B2NP [I-42d], -2% uniaxial strain along [100] by r²SCAN (remark: without LO-TO splitting) -> highest optical phonon frequency at Γ 948 cm⁻¹
rhombohedral Pt4SiP [R-3m, No. 166] by PBEsol -> formation energy per atom -0.50 eV/atom
triclinic ordered Ta5Mo0.5W0.5 [P-1, No. 2] by LDA -> calculated E_gap 0.00 eV
GaAl5Sb6 [C222] by r²SCAN -> volume per atom 29.4 A^3/atom
ZrRuSb [F-43m] by r2SCAN+SOC -> volume per atom 21.0 A^3/atom
monoclinic GaAlIn2S4 [Cm, No. 8], +0.5% biaxial strain parallel to (010) by PBEsol (remark: without LO-TO splitting) -> highest optical phonon frequency at Γ 461 cm⁻¹
B4N3P [Cm] by PET-MAD-S 1.6 (machine-learned potential) -> lowest optical-branch frequency at the BZ center (negative for an imaginary mode) 350.2 cm⁻¹
tetragonal GaAl3Mn4Ge4 [I4mm, No. 107] by AM05 -> magnetic moment per atom 0.55 μB per atom
trigonal Zn3SSe2 [P31m, No. 157] by PET-MAD-S 1.6 (machine-learned potential) -> formation energy per atom -0.91 eV/atom
InAl2B2As5 [R3m], +2.25% shear strain between [11-20] and [0001] by LDA -> calculated E_gap 0.00 eV
V3Mo3Sn2 [R32] by MACE-MPA-0 (machine-learned potential) (remark: without LO-TO splitting) -> highest optical phonon frequency at Γ 216 cm⁻¹
Al4Se3S2 [C2/m] by HSE06 -> calculated E_gap 0.00 eV
orthorhombic Al2NP [Pmn21, No. 31] by r²SCAN -> formation energy per atom -0.92 eV/atom
trigonal Al2Ir3Fe [P-3m1, No. 164] by r²SCAN -> volume per atom 13.5 A^3/atom
rhombohedral GaBAs2 [R3m, No. 160], at 7.5 GPa by r2SCAN+D3(BJ) -> volume per atom 16.7 A^3/atom
cubic perovskite cesium magnesium chloride by SevenNet-0 (machine-learned potential) (remark: without LO-TO splitting) -> highest optical phonon frequency at Γ 193 cm⁻¹
L1₂-ordered AgPt3, uniaxially strained by +0.8% along [001] by LDA -> average Fermi velocity 4.446 10⁵ m/s, E_strained − E_unstrained 0.316 meV per atom, σ_uniaxial (tensile > 0) 0.909 GPa
trigonal Ga2In2PAs3 [P3m1, No. 156], uniaxially strained by +3.6% along [0001], zero transverse strain by PBEsol -> E_strained − E_unstrained 12.81 meV per atom, σ_uniaxial (tensile > 0) 4.475 GPa
hexagonal Zn3YSb3 [P63/mmc, No. 194] by PBEsol (remark: without LO-TO splitting) -> highest optical phonon frequency at Γ 232 cm⁻¹
trigonal Zn3Mg3Se5Te [P3m1, No. 156] by PET-OMAD-S (machine-learned potential) -> single-crystal elastic constant C44 14.55 GPa, Poisson's ratio (Voigt–Reuss–Hill average) 0.346, aggregate compressional wave velocity VP 4.136 km/s, transverse elastic wave velocity in the polycrystal 2.008 km/s, Debye temperature from elastic constants 229.2 K
tetragonal Ti2SiGeO8 [I-4m2, No. 119] by HISS -> conduction-band effective mass 2.91 m_e
tetragonal AgBPbO4 [I-4, No. 82] by r2SCAN+rVV10 (remark: doubtful: it includes the strain energy of another functional's geometry) -> formation energy per atom -1.32 eV/atom
trigonal GaInY [P3m1, No. 156], in the LaInGa lattice by PBEsol -> mean nearest-neighbour distance 2.838 Å, average of the 12 shortest interatomic distances from the Y site 3.417 Å
TiCu2Al [Fm-3m], +0.8% biaxial strain in the (001) plane by HSE06 (remark: without LO-TO splitting) -> highest optical phonon frequency at Γ 298 cm⁻¹
gallium antimonide (GaSb) by PET-OMAD-S+D3(BJ) (machine-learned potential) -> orientation-averaged phonon thermal conductivity at room temperature 29.19 W/(m·K), average lattice thermal conductivity of the isotopically pure crystal at room temperature 29.98 W/(m·K); vs experiment: thermal conductivity 32 W/(m K)
cubic SnZrBa2O6 [Fm-3m, No. 225] by HISS+SOC -> max. Γ phonon freq. (computed cell) 818.8 cm⁻¹
monoclinic lead metaniobate (PbNb2O6) [C2/m, No. 12], -3% biaxial strain parallel to (001) by r²SCAN (remark: without LO-TO splitting) -> highest optical phonon frequency at Γ 840 cm⁻¹
monoclinic gallium niobate (GaNbO4) [C2/m, No. 12], -0.75% biaxial strain parallel to (001) by r²SCAN -> E_strained − E_unstrained 1.614 meV per atom, direction-averaged in-plane stress σip (positive for tension) -2.705 GPa
gallium nitride (GaN), uniaxially strained by +2.4% along [11-20] by evGW0@r2SCAN (remark: doubtful: the result may have an error that comes from the set-up or the analysis) -> calculated E_gap 3.23 eV; vs experiment: unstrained GaN (hexagonal, P63mc): band gap 3.5 eV (0 K)
AgCdInS3 [Cm] by r²SCAN -> conduction-band effective mass 0.13 m_e
monoclinic magnesium metavanadate (MgV2O6) [C2/m, No. 12] by HSE06 -> calculated lowest direct bandgap 4.339 eV
hexagonal MoMgN2 [P63/mmc, No. 194], at 6 GPa by PET-OMAD-S (machine-learned potential) -> single-crystal elastic constant C44 198.6 GPa, Poisson's ratio (Voigt–Reuss–Hill average) 0.197, aggregate compressional wave velocity VP 9.272 km/s, transverse elastic wave velocity in the polycrystal 5.693 km/s, Debye temperature from elastic constants 887.9 K